Compound & Case & Functional & Remark & Vacancy-assisted diffusion activation energy measured from the Ti self-diffusion value (difference of migration barriers, less the binding to the vacancy) [eV] \\
\hline
Si_Ti substitutional defect in amorphous Ti$_{42}$C$_{17}$N$_{41}$ & unweighted average over sites & r²SCAN & not checked against measurements; a learned potential made the glass; some hops end in hardly any well; some hops differ from the host atom's; sites were chosen for an easy hop of the host's atom & -0.39 \\
Si on Ti's site in amorphous Ti42Si8N50 & mean over sites & PBEsol on r2SCAN geometries & not checked against measurements; a learned potential made the glass; some hops differ from the host atom's; other atoms move most in some hops; sites were chosen for an easy hop of the host's atom & -0.29 \\
Ag_Ti substitutional defect in amorphous Ti$_{47}$N$_{33}$O$_{20}$ & unweighted average over sites & r²SCAN & not checked against measurements; a learned potential made the glass; some hops don't start from their lowest state; some hops differ from the host atom's; only 2 sites gave a value; sites were chosen for an easy hop of the host's atom & -0.36 \\